Computed values

C6H10F6N2Si in P2/c, under an applied pressure of 4 GPa; r2SCAN+rVV10; calculated band gap: 4.34 eV
LuFe2CoC in P4/mmm, cell parameters taken from ScFe2CoC; HSE06 hybrid DFT; calculated band gap: 0.00 eV
cubic Laves phase UAl2, +0.8% strain applied along the [001] axis; r2SCAN meta-GGA; calculated band gap: 0.00 eV [observed: unstrained UAl2 (Fd-3m): band gap 0 eV (a metal, no gap)]
Sn3Si3C4Ge2 in P3m1; HSE06 hybrid DFT; calculated band gap: 0.00 eV
Hf2NbTe6 in C2/m; AM05; calculated band gap: 0.00 eV
NaBeAs in P63/mmc, (10-10) biaxial strain, ε = +2%; HSE06 hybrid DFT; calculated band gap: 1.90 eV
Cd4S3Te in Cmmm; MVS; calculated band gap: 0.00 eV
BiOF in R-3m; HSE06 hybrid DFT; calculated band gap: 4.39 eV [observed: BiOF (P4/nmm): band gap 3.4 eV]
WRu5Si4 in P4/mmm; r2SCAN+SOC; calculated band gap: 0.00 eV
MgScAg2 in P4/mmm; HSE06 hybrid DFT; calculated band gap: 0.00 eV
Fe3Ge2 in R-3m, 120° spin structure; HSE06 hybrid DFT; calculated band gap: 0.00 eV
NaSrRhF6 in P312; DFT (PBEsol); calculated band gap: 2.04 eV
Ca2GaO3Br in P4/nmm, at 9 GPa; HSE06 hybrid DFT; calculated band gap: 5.14 eV
Mg4IrCu3 in P4/mmm; DFT (PBEsol); calculated band gap: 0.00 eV
NbF4 in I4/mmm, (001) biaxial strain, ε = +2%; r2SCAN+D3(BJ); calculated band gap: 0.00 eV
Pd5Li2Sb in I4/mmm, cell parameters taken from Pd5Cu2Sb; HSE06 hybrid DFT; calculated band gap: 0.00 eV
Nb2GaC in R-3m; HSE12s; calculated band gap: 0.00 eV
V3Pt5 in Cmmm; HSE06 hybrid DFT; calculated band gap: 0.00 eV
ScZnGa in P-62m; DFT-LDA; calculated band gap: 0.00 eV
AuNCO in Cmcm; DD-r2SCANH+SOC; calculated band gap: 2.23 eV
Mo4AuGeC2 in P-6m2; DFT (PBEsol); calculated band gap: 0.00 eV
Mo2O3 in R-3c, +1% uniaxial strain along [11-20]; r2SCAN meta-GGA; calculated band gap: 0.00 eV
Pb3TaTi2O9 in P-3m1; DFT-LDA; calculated band gap: 0.00 eV
Ge2S2SeTe in Cm, cell parameters taken from Sn2S2SeTe; HSE06 hybrid DFT; calculated band gap: 0.00 eV
Ta6NbWC4N4 in Fmm2, +2% uniaxial deformation along [010], cell otherwise fixed; HSE12; calculated band gap: 0.00 eV
C5H13Cl3N2Zn in P21, at 4 GPa; DD-PBE0; calculated band gap: 8.64 eV
SnSi4O9 in C2, under an applied pressure of 6 GPa; r2SCAN0; calculated band gap: 5.25 eV
AuInSb in I4mm; HSE03; calculated band gap: 0.00 eV
VSb3S8 in R-3m; r2SCAN+rVV10; calculated band gap: 0.00 eV
AgBC4PN3 in R3m, -1.2% strain applied along the [11-20] axis; PBEsol+D3; calculated band gap: 3.86 eV
TaWB in P4/mbm; HISS; calculated band gap: 0.00 eV
Zn6Hg2S6TeSe in Imm2; revPBE0; calculated band gap: 2.40 eV